[LAK on r2SCAN geometries] amorphous InGaZnO4, In atom (bonded to 5 O; 2.81 Å from the defect) at an O vacancy holding one H (charge -1; as H on metal; the missing O was bonded to 3 In and 1 Zn; nearest metals In at 2.1 Å, Zn at 2.3 Å, In at 2.5 Å, In at 2.8 Å and Ga at 3.0 Å) (remark: such values missed their lab check, which had only other elements; a learned potential made the glass; it may ionize in a larger cell; metals trap two of the electrons, and in HSE06 such forms are almost never as stable as charge +1; includes a lasting rearrangement of the glass; the sign means little, as η is near 1): quadrupole coupling C_Q of ¹¹⁵In = 162 MHz